At the r2SCAN+U level, Li6CoF8 (lithium cobalt fluoride) (space group Fm-3m) shows a formation energy of -3.0 eV per atom. According to DD-r2SCANH with spin-orbit coupling, AgPbTeI (space group P3m1) has an excess of the least direct gap over the band gap by DD-r2SCANH of 0.07 eV. According to r2SCAN+rVV10, K2TiO3 (potassium titanium oxide) (space group Cmc21) has a formation energy of -2.6 eV per atom. Experimentally, K2TiO3 (Cmcm) has a formation enthalpy of -1610 kJ/mol. According to r2SCAN+rVV10, for the best-conducting or the mean polarisation, Mg2Cu intermetallic (space group Fddd) has an energy of the lowest plasmon for the best-conducting or the mean polarisation of 11.36 eV. According to DFT-r2SCAN, MoFe2B4 (space group Immm) has a density of 7.11 g/cm³, an energy above competing phases of 30 meV/atom, a cohesive energy of 5.99 eV/atom and a states at Fermi level of 0.31 per eV per atom. According to DFT-PBEsol, Zr3Mo2Al3B (space group P63/mcm) has a mean linear thermal expansion at 300 K in the full quasi-harmonic approximation by PBEsol of 7.0 10⁻⁶/K and a share of the other modes' expansion at 300 K that stiffening modes cancel, by PBEsol of 1 %. According to r2SCAN, of the electrons alone, BaPb2F6 (barium lead fluoride) (space group I4/mmm) has a birefringence of 0.019 and a refractive index of 1.691. According to a calculation of effective masses (r2SCAN on HSE06's structure, without spin-orbit coupling), Cu3NbSe2S2 (space group Cmm2) has a hole mass in the lightest direction of 0.91 mₑ, a hole mass in the heaviest direction of 0.98 mₑ, a holes' distance to the next band at their edge of 0.02 eV, an electrons' least distance to the next band, among the states near their edge of 0.51 eV, a holes' least distance to the next band, among the states near their edge of 0.00 eV and a distance from the electrons' edge to the other spin's of 0.00 eV. According to linear response in r2SCAN, LaI (lanthanum iodide) (space group P63/mmc) has an electron-phonon coupling λ of 0.23. At the GLLB-SC level, Ge(NH2)2 (space group Cmc21) shows a theoretical excess of the least direct gap over the band gap in GLLB-SC of 0.13 eV. According to DFT-r2SCAN, WC-type OsB has a volume of 10 Å³ per atom. According to HSE06+D3, vacancy-ordered double perovskite Cs2ZrCl6 has a magnetic moment of 0.0 μB per atom.